{"compound": "TaI₂Br₂", "space_group": "Immm", "method": "r2SCAN+rVV10", "mh* along a [m_0]": 3.4, "hole effective mass along the c axis [m_0]": 16, "mh* (∥ b) [m_0]": 42}
{"compound": "MgCuAs", "space_group": "Pnma", "method": "DFT (r2SCAN)", "mh* (∥ b) [m_0]": 0.077, "mh* along a [m_0]": 1.6, "hole effective mass along the c axis [m_0]": 2.3}
{"compound": "Ba₃Sc₂UO₉", "space_group": "P-3m1", "method": "DFT (r2SCAN)", "effective hole mass parallel to the ab plane [m_0]": 1.5, "hole effective mass along the c axis [m_0]": 2.5}
{"compound": "C13H15ClN4O3", "space_group": "P1", "method": "r2SCAN+rVV10", "m* of holes at 4° from the a-axis [m_0]": 18, "hole effective mass at 5° from the c* axis [m_0]": 50}
{"compound": "SrIn₂(P₂O₇)₂", "space_group": "C2/c", "method": "DFT (r2SCAN)", "mh* (∥ b) [m_0]": 3.1, "hole effective mass along the c axis [m_0]": 9.7}
{"compound": "Li4PbCrO6", "space_group": "C2", "method": "DFT (r2SCAN)", "hole eff. mass (2° from [10−1]) [m_0]": 9.3, "mh* (∥ b) [m_0]": 12, "[101] hole mass [m_0]": 14}
{"compound": "copper(II) tantalate", "space_group": "Immm", "method": "DFT (r2SCAN)", "mh* along a [m_0]": 1.2, "mh* (∥ b) [m_0]": 3.8, "hole effective mass along the c axis [m_0]": 12}
{"compound": "TlCdHfF₇", "space_group": "Cmcm", "method": "DFT (r2SCAN)", "mh* (∥ b) [m_0]": 2.6, "mh* along a [m_0]": 8.3, "hole effective mass along the c axis [m_0]": 19}
{"compound": "CsS2AtO8", "space_group": "C2/m", "method": "DFT (r2SCAN)", "mh* (∥ b) [m_0]": 3.2, "hole effective mass at 6° from the c* axis [m_0]": 25, "m* of holes at 6° from the a-axis [m_0]": 37}
{"compound": "C6H16N2O6P2Pb", "space_group": "C2/c", "method": "r2SCAN+rVV10", "hole effective mass along the c axis [m_0]": 1.2, "hole effective mass along a* [m_0]": 9.7, "mh* (∥ b) [m_0]": 14}
{"compound": "CsAgPaTe₃", "space_group": "P2₁/m", "method": "r2SCAN+rVV10", "[101] hole mass [m_0]": 35}
{"compound": "Rb₂AgCdF₆", "space_group": "I4/mmm", "method": "DFT (r2SCAN)", "effective hole mass parallel to the ab plane [m_0]": 1.8, "hole effective mass along the c axis [m_0]": 0.75}